compound	system	method	remark	reaction enthalpy at 298 K [eV]
the reaction RhH(PF3)4(g) + 2 SiH3Cl(g) → RhSi(s) + 4 PF3(g) + SiCl2(g) + 7/2 H2(g)	-	CCSD(T) with measured sublimation enthalpies and rev-vdW-DF2's formation energy of the solid	-	1.48
reaction Ir(MeCp)(chd)(g) + 9/4 (CH3)3CNH2(g) → Ir(s) + 75/8 C2H4(g) + 9/4 HCN(g)	chd: 1,3-cyclohexadiene	CCSD(T) with measured sublimation enthalpies	-	8.85
the reaction Rh(acac)(cod)(g) + 63/4 O2(g) → Rh(s) + 11 CO2(g) + 2 CO(g) + 19/2 H2O(g)	acac: acetylacetonate, cod: 1,5-cyclooctadiene	ωB97M-V with measured sublimation enthalpies	this method missed its lab check	-66.78
reaction Sc(Me-amd)3(g) + 3 Al(C2H5)3(g) → Al3Sc(s) + 3 CH3CHNCH3(g) + 9 C2H4(g) + 3 HCN(g) + 6 H2(g)	Me-amd: N,N'-dimethylacetamidinate	ωB97M(2) with measured sublimation enthalpies and rev-vdW-DF2's formation energy of the solid	the same calculation in ωB97M-V missed its lab check	14.55
reaction Ru(dmpd)2(g) + 9 H2(g) → Ru(s) + 4 C2H4(g) + 6 CH4(g)	dmpd: 2,4-dimethylpentadienyl	ωB97M-V with measured sublimation enthalpies	this method missed its lab check	-4.68
reaction 2 Ni(tmeda)Cl2(g) + 4 Si2Cl6(g) → Ni2Si(s) + 2 tmeda(g) + 7 SiCl4(g)	tmeda: tetramethylethylenediamine	ωB97M-V with measured sublimation enthalpies and rev-vdW-DF2's formation energy of the solid	this method missed its lab check	-3.20
reaction TiCpCl3(g) + 4 Al(CH3)3(g) → Al3Ti(s) + AlCl3(g) + 17/5 CpH(g) + 103/10 H2(g)	-	CCSD(T) with measured sublimation enthalpies and rev-vdW-DF2's formation energy of the solid	-	5.64
the reaction 3 Ir(Me-amd)(CO)2(g) + 5 SiH3N(CH3)2(g) → Ir3Si5(s) + 3 CH3CHNCH3(g) + 5 CH3NCH2(g) + 3 HCN(g) + 6 CO(g) + 23/2 H2(g)	Me-amd: N,N'-dimethylacetamidinate	ωB97M(2) with measured sublimation enthalpies and rev-vdW-DF2's formation energy of the solid	the same calculation in ωB97M-V missed its lab check	9.43